1. SrCaSi (Pnma): an optimally tuned hybrid (PBE-based) tuned short-range exact-exchange admixture 15.0 %, Wannier function spread (tuning orbital) 5.09 Å²
2. CuCd2InS4 (I-42m): an optimally tuned hybrid (PBE-based) tuned short-range exact-exchange admixture 26.9 %, Wannier function spread (tuning orbital) 0.70 Å²
3. ordered CuIn0.5Al0.5Se0.5S1.5 (P1): an optimally tuned hybrid (PBE-based) tuned short-range exact-exchange admixture 26.1 %, Wannier function spread (tuning orbital) 4.16 Å²
4. defect chalcopyrite zinc gallium telluride: an optimally tuned hybrid (PBE-based) tuned short-range exact-exchange admixture 30.2 %, Wannier function spread (tuning orbital) 3.31 Å²
5. BiCuSe2 (Pnma): an optimally tuned hybrid (PBE-based) tuned short-range exact-exchange admixture 24.1 %, Wannier function spread (tuning orbital) 3.57 Å²
6. Li3CuO2 (Ibam): an optimally tuned hybrid (PBE-based) tuned short-range exact-exchange admixture 28.1 %, Wannier function spread (tuning orbital) 0.67 Å²
7. ordered Cd0.6Zn0.4Te0.2Se0.8 (Imm2): an optimally tuned hybrid (PBE-based) tuned short-range exact-exchange admixture 34.0 %, Wannier function spread (tuning orbital) 3.50 Å²
8. AgAsO3 (R-3): an optimally tuned hybrid (PBE-based) tuned short-range exact-exchange admixture 40.4 %, Wannier function spread (tuning orbital) 0.73 Å²
9. Bi3SbO7 (P-1): an optimally tuned hybrid (PBE-based) tuned short-range exact-exchange admixture 21.3 %, Wannier function spread (tuning orbital) 1.09 Å²
10. La2Pt2O7 (Fd-3m): an optimally tuned hybrid (PBE-based) tuned short-range exact-exchange admixture 19.7 %, Wannier function spread (tuning orbital) 1.14 Å²
11. Zn2InSbO6 (R3): an optimally tuned hybrid (PBE-based) tuned short-range exact-exchange admixture 24.2 %, Wannier function spread (tuning orbital) 1.00 Å²
12. AlGeSe3 (P-31m): an optimally tuned hybrid (PBE-based) tuned short-range exact-exchange admixture 32.6 %, Wannier function spread (tuning orbital) 2.55 Å²
13. ordered W0.5Mo0.5O3 (Amm2): an optimally tuned hybrid (PBE-based) tuned short-range exact-exchange admixture 20.4 %, Wannier function spread (tuning orbital) 1.14 Å²
14. pyrochlore bismuth tin oxide: an optimally tuned hybrid (PBE-based) tuned short-range exact-exchange admixture 20.9 %, Wannier function spread (tuning orbital) 1.63 Å²
15. Al7Ge8SbO28 (P1): an optimally tuned hybrid (PBE-based) tuned short-range exact-exchange admixture 33.6 %, Wannier function spread (tuning orbital) 0.89 Å²
16. CdIn2SnO6 (R3): an optimally tuned hybrid (PBE-based) tuned short-range exact-exchange admixture 22.5 %, Wannier function spread (tuning orbital) 1.09 Å²
17. TlTaS3 (Pnma): an optimally tuned hybrid (PBE-based) tuned short-range exact-exchange admixture 20.9 %, Wannier function spread (tuning orbital) 2.84 Å²
18. BaZn2O3 (Cmc21): an optimally tuned hybrid (PBE-based) tuned short-range exact-exchange admixture 24.4 %, Wannier function spread (tuning orbital) 1.50 Å²
19. spinel disodium molybdate: an optimally tuned hybrid (PBE-based) tuned short-range exact-exchange admixture 24.3 %, Wannier function spread (tuning orbital) 1.06 Å²
20. AgCu2AsS4 (Pmn21): an optimally tuned hybrid (PBE-based) tuned short-range exact-exchange admixture 24.9 %, Wannier function spread (tuning orbital) 0.63 Å²
21. pyrochlore yttrium dititanate: an optimally tuned hybrid (PBE-based) tuned short-range exact-exchange admixture 23.2 %, Wannier function spread (tuning orbital) 1.18 Å²
22. ordered AgGa0.5Al0.5O2 (P-3m1): an optimally tuned hybrid (PBE-based) tuned short-range exact-exchange admixture 32.7 %, Wannier function spread (tuning orbital) 0.91 Å²
23. Ba3Ge2S7 (P21/c): an optimally tuned hybrid (PBE-based) tuned short-range exact-exchange admixture 32.3 %, Wannier function spread (tuning orbital) 2.36 Å²
24. SrMgAsF (P4/nmm): an optimally tuned hybrid (PBE-based) tuned short-range exact-exchange admixture 29.4 %, Wannier function spread (tuning orbital) 3.44 Å²
25. Ba2Ti3Nb4O18 (P21/c): an optimally tuned hybrid (PBE-based) tuned short-range exact-exchange admixture 21.9 %, Wannier function spread (tuning orbital) 1.12 Å²
26. trirutile-type magnesium ditantalate: an optimally tuned hybrid (PBE-based) tuned short-range exact-exchange admixture 25.8 %, Wannier function spread (tuning orbital) 1.07 Å²
27. Ga2AlAsTe3 (P1): an optimally tuned hybrid (PBE-based) tuned short-range exact-exchange admixture 30.3 %, Wannier function spread (tuning orbital) 3.09 Å²
28. CdAlSbTe (Pmn21): an optimally tuned hybrid (PBE-based) tuned short-range exact-exchange admixture 31.2 %, Wannier function spread (tuning orbital) 4.20 Å²
29. AgTaP2O6(P2O7) (P212121): an optimally tuned hybrid (PBE-based) tuned short-range exact-exchange admixture 47.8 %, Wannier function spread (tuning orbital) 2.16 Å²
30. Ge3AsP2 (C2/m): an optimally tuned hybrid (PBE-based) tuned short-range exact-exchange admixture 15.8 %, Wannier function spread (tuning orbital) 2.13 Å²
31. chalcopyrite zinc tin diphosphide (I-42d): an optimally tuned hybrid (PBE-based) tuned short-range exact-exchange admixture 21.5 %, Wannier function spread (tuning orbital) 3.05 Å²
32. RbBiO2 (C2/c): an optimally tuned hybrid (PBE-based) tuned short-range exact-exchange admixture 20.6 %, Wannier function spread (tuning orbital) 1.28 Å²